crystal & case & theory & remark & result \\
\hline
Br in place of one Cu atom 3.7 Å below the Cu(110) surface & - & rev-vdW-DF2 & - & height of Br above the clean surface's top atoms -3.50 Å; displacement of Br from the lattice site 0.24 Å; distance from Br to the nearest Cu 2.58 Å; Bader charge of Br -0.37 e; largest displacement of a host atom 0.36 Å \\
Br_Mo defect 2.5 Å below the Mo(111) surface & - & rev-vdW-DF2 & - & height of Br above the clean surface's top atoms -2.51 Å; displacement of Br from the lattice site 0.06 Å; distance from Br to the nearest Mo 2.45 Å; Bader charge of Br -0.59 e; largest displacement of a host atom 0.09 Å \\
Br in place of one Sc atom 4.9 Å below the Al/Sc-terminated Al3Sc(111) surface & Br relaxes off the site & rev-vdW-DF2 & - & height of Br above the clean surface's top atoms -4.26 Å; displacement of Br from the lattice site 0.93 Å; distance from Br to the nearest Al 2.55 Å; distance from Br to the nearest Sc 3.04 Å; Bader charge of Br -1.20 e; largest displacement of a host atom 0.40 Å \\
substitutional Br at the Al site 5.5 Å below the Al-terminated γ-TiAl(110) surface & Miller indices refer to the four-atom cell & rev-vdW-DF2 & - & height of Br above the clean surface's top atoms -5.45 Å; displacement of Br from the lattice site 0.27 Å; distance from Br to the nearest Ti 2.69 Å; distance from Br to the nearest Al 2.91 Å; Bader charge of Br -1.00 e; largest displacement of a host atom 0.20 Å \\
Br substituting for one Co atom at a depth of 3.8 Å in Co/Si-terminated CoSi$_{2}$(110) & - & rev-vdW-DF2 & - & height of Br above the clean surface's top atoms -3.60 Å; displacement of Br from the lattice site 0.19 Å; distance from Br to the nearest Si 2.66 Å; Bader charge of Br -0.70 e; largest displacement of a host atom 0.61 Å \\
bromine incorporated at one Si lattice site 1.5 Å beneath the IrSi(011) surface (Si-terminated) & crystal axes b, a, c in order of increasing length & rev-vdW-DF2 & metastable, as the impurity lies over 1 eV lower away from the site & height of Br above the clean surface's top atoms -1.41 Å; displacement of Br from the lattice site 0.30 Å; distance from Br to the nearest Ir 2.53 Å; distance from Br to the nearest Si 2.82 Å; Bader charge of Br -0.12 e; largest displacement of a host atom 0.44 Å \\
stepped Ru(10-15) with one top-plane Ru atom replaced by Br & Br displaced from the lattice site after relaxation & rev-vdW-DF2 & - & height of Br above the clean surface's top atoms 1.54 Å; displacement of Br from the lattice site 2.16 Å; distance from Br to the nearest Ru 2.51 Å; Bader charge of Br -0.36 e; largest displacement of a host atom 0.10 Å \\
single Br-for-Ru substitution 1.3 Å under the terminating Al plane of RuAl(100) & - & rev-vdW-DF2 & metastable, as the impurity lies over 1 eV lower away from the site & height of Br above the clean surface's top atoms -1.49 Å; displacement of Br from the lattice site 0.47 Å; distance from Br to the nearest Al 2.49 Å; distance from Br to the nearest Ru 2.59 Å; Bader charge of Br -0.80 e; largest displacement of a host atom 0.50 Å \\
Br substituting for one Al atom at a depth of 2.2 Å in Al/Rh-terminated RhAl(110) & - & rev-vdW-DF2 & - & height of Br above the clean surface's top atoms -1.88 Å; displacement of Br from the lattice site 0.31 Å; distance from Br to the nearest Rh 2.39 Å; Bader charge of Br -0.15 e; largest displacement of a host atom 0.21 Å \\
Br in place of one Si atom 3.0 Å below the Co/Si-terminated CoSi(100) surface & - & rev-vdW-DF2 & - & height of Br above the clean surface's top atoms -2.78 Å; displacement of Br from the lattice site 0.21 Å; distance from Br to the nearest Co 2.28 Å; distance from Br to the nearest Si 2.78 Å; Bader charge of Br -0.30 e; largest displacement of a host atom 0.44 Å \\
Br in place of one Nb atom 4.6 Å below the Nb(110) surface & - & rev-vdW-DF2 & - & height of Br above the clean surface's top atoms -4.73 Å; displacement of Br from the lattice site 0.15 Å; distance from Br to the nearest Nb 2.76 Å; Bader charge of Br -0.80 e; largest displacement of a host atom 0.05 Å \\
Br_Si defect at a site 4.2 Å beneath the Ru/Si-terminated (110) surface of CsCl-structured RuSi & - & rev-vdW-DF2 & - & height of Br above the clean surface's top atoms -4.16 Å; displacement of Br from the lattice site 0.06 Å; distance from Br to the nearest Ru 2.52 Å; distance from Br to the nearest Si 2.98 Å; Bader charge of Br -0.15 e; largest displacement of a host atom 0.10 Å \\
Br in place of one Si atom in the top plane of the Si-terminated hexagonal MoSi2(10-11) surface & Br relaxes off the site & rev-vdW-DF2 & - & height of Br above the clean surface's top atoms 1.17 Å; displacement of Br from the lattice site 2.16 Å; distance from Br to the nearest Si 2.42 Å; distance from Br to the nearest Mo 2.72 Å; Bader charge of Br -0.53 e; largest displacement of a host atom 0.20 Å \\
Br in place of one Si atom in the top plane of the Ni/Si-terminated NiSi(111) surface & axes b < a < c & rev-vdW-DF2 & metastable, as the impurity lies lower away from the site & height of Br above the clean surface's top atoms 0.61 Å; displacement of Br from the lattice site 0.67 Å; distance from Br to the nearest Ni 2.46 Å; Bader charge of Br -0.36 e; largest displacement of a host atom 0.16 Å \\
stepped Rh(211) with one Rh atom at a depth of 2.2 Å replaced by Br & - & rev-vdW-DF2 & - & height of Br above the clean surface's top atoms -1.72 Å; displacement of Br from the lattice site 0.56 Å; distance from Br to the nearest Rh 2.42 Å; Bader charge of Br -0.03 e; largest displacement of a host atom 0.22 Å \\
Br in place of one Si atom 2.6 Å below the Si-terminated MnP-type RhSi(011) surface & axes b < a < c & rev-vdW-DF2 & - & height of Br above the clean surface's top atoms -2.42 Å; displacement of Br from the lattice site 0.14 Å; distance from Br to the nearest Rh 2.52 Å; distance from Br to the nearest Si 2.87 Å; Bader charge of Br -0.14 e; largest displacement of a host atom 0.52 Å \\
Br substituting for one Co atom 1.9 Å beneath the (0001) surface of ferromagnetic Co & - & rev-vdW-DF2 & - & height of Br above the clean surface's top atoms -2.02 Å; displacement of Br from the lattice site 0.08 Å; distance from Br to the nearest Co 2.48 Å; Bader charge of Br -0.40 e; change in the slab's magnetic moment -1.4 μB; largest displacement of a host atom 0.20 Å \\